DFT results

* scandium thallium indium bromide (ScTl2InBr6) (R3, rhombohedral): HISS calculated widest gap near the Fermi level 3.826 eV, calculated gap between filled and empty levels 3.826 eV
* BaPtGa3 (I4mm), (100) surface, 6.7 Å film: r2SCAN meta-GGA density of states within about 0.2 eV of the Fermi level 0.615 states/eV per atom
* calcium iridium boride (CaIr2B2), (010) slab, about 9 Å thick, with Mg for the outermost Ca: EV93 work function 4.46 eV
* CsCl-type CaPd (Pm-3m), (110) surface, 9.8 Å film: r2SCAN meta-GGA mean distance to the nearest neighbour 2.917 Å, distance between the film's outermost nuclei 7.687 Å, shortest distance between two atoms 2.875 Å